First-principles data

K₂Ag₃Cd (P6₃/mmc) | r2SCAN+rVV10 | volume 25 Å³ per atom